When a surface Hf atom (bonded to 6 O; 1.7 Å below the adsorbate-free surface's top heavy atom) beside reacted Hf(NMe2)4 (turned into C8H25HfN4 (with H from the slab, on N and O)) on aminated m-HfO<sub>2</sub>(001) (3.8 μ-NH<sub>2</sub> nm⁻², 3.8 μ-OH nm⁻²) (adsorbed at a surface density of 0.95 × 10¹⁴ per cm²) is calculated with r2SCAN+rVV10 (remark: the surface is metastable, as it has a lower form; other products may be lower), the Hf-O bond length (min) is 1.97 angstrom and the maximum Hf–O bond length is 2.32 angstrom.